First-principles data

Formula & Space group & Case & Theory & Remark & Result \\
\hline
free-standing wurtzite (P6_3mc) AlN(11-20) slab with 3 cation layers & - & bare & r2SCAN+rVV10 & not checked against measurements & surface stress along the cell's 4.97 Å edge (positive if tensile) -0.14 N/m; surface stress perpendicular to the cell's 4.97 Å edge (positive if tensile) -0.06 N/m; magnitude of the shear surface stress along the cell's 4.97 Å edge 0.00 N/m \\
Hf5Sn3 & P63/mcm & r2SCAN structure & r2SCAN+SOC + Boltzmann transport with a constant mean free path & not checked against measurements & transverse orbital magnetoresistance Δρ/ρ (averaged over three axes, with field times mean free path at 100 T nm) 2.0 %; transverse orbital magnetoresistance Δρ/ρ (averaged over three axes, with field times mean free path at 1000 T nm) 45 %; longitudinal orbital magnetoresistance Δρ/ρ (averaged over three axes, with field times mean free path at 100 T nm) 0.75 %; longitudinal orbital magnetoresistance Δρ/ρ (averaged over three axes, with field times mean free path at 1000 T nm) 14 % \\
polar Pca2₁ phase of Hf0.5Zr0.5O2 with 6.25 cat.% Gd and compensating vacancies on 1.56% of O sites & - & (001) film at -3% biaxial strain, one quasi-random Hf15Zr15Gd2O63 cell, uniform polarization reversal with the polar and spacer layers swapping roles & r2SCAN+rVV10 & - & mean travel of the anions relative to the cations 0.584 Å; effective charge of an anion over its travel -2.06 e \\
RuO4 on mixed F/NH-terminated β-Si3N4(0001), 6.0 F and 6.0 NH per nm² & - & coverage 0.67 per nm², intact & rev-vdW-DF2//r2SCAN+rVV10 & not checked against measurements; the gap nearly closes, so it's sensitive to the cell and method & adsorption energy (negative if bound) -0.31 eV \\